compound & case & theory & remark & critical defect density nc for a 10% loss of lattice thermal conductivity (LTC) at 300 K [per cm³] & critical defect density nc for a 50% loss of lattice thermal conductivity (LTC) at 300 K [per cm³] \\
\hline
magnesia (MgO) & carbon-on-oxygen substitution (C_O), uncharged, 2 unpaired e⁻ & PBEsol (partly with r2SCAN force constants) + T-matrix and Boltzmann transport & the same calculation in r2SCAN missed its lab check; leaves out scattering by the defect's spin or reorientation; the change in the bonds probably reaches beyond the atoms calculated & 4.5e+19 & 6.6e+20 \\